Simulation summary

## diindium triselenide [Imm2], 300 K
r2SCAN+rVV10 results
median free path of the heat carriers: 17 nm
κ-weighted median phonon speed: 1.4 km s⁻¹
median lifetime of heat-carrying phonons: 14 ps

## MnFeTi2O6 [P1], at 600 K
r2SCAN+U results
median free path of the heat carriers: 17 nm
κ-weighted median phonon speed: 3.8 km s⁻¹
median lifetime of heat-carrying phonons: 3.8 ps